Computed values

1. H-terminated Si(111) (one H per top Si atom) with 7.8 H per nm² replaced by Cl, removal of one surface atom as SiCl4(g), 1.15 nm^2 surface supercell: r2SCAN+rVV10 (remark: not checked against measurements; an upper bound) energy required for removal at the least strongly held site found, any ligands being taken from the surface 6.40 eV